compound	space group	system	theory	remark	result
trigonal Te	P3121	interstitial Ta	r2SCAN+rVV10	-	shortest Ta–Te bond length, q = +3 2.64 angstrom; shortest Ta–Te bond length, q = +2 2.63 angstrom; shortest Ta–Te bond length, q = +1 2.57 angstrom; shortest Ta–Te bond length, q = 0 2.62 angstrom; shortest Ta–Te bond length, q = -1 2.60 angstrom
monoclinic arsenic tritelluride	-	tantalum replacing arsenic (Ta_As), Wyckoff letter i, multiplicity 4, bonded to 6 Te, mean bond length 2.87 Å	HSE	this charge state isn't settled	shortest Ta–Te bond length, q = +2 2.61 angstrom; displacement of Ta from the lattice site in charge state +2 0.06 angstrom; shortest Ta–As bond length, q = 0 2.69 angstrom; displacement of Ta from the lattice site in charge state 0 0.60 angstrom; shortest Ta–As bond length, q = -1 2.68 angstrom; displacement of Ta from the lattice site in charge state -1 0.58 angstrom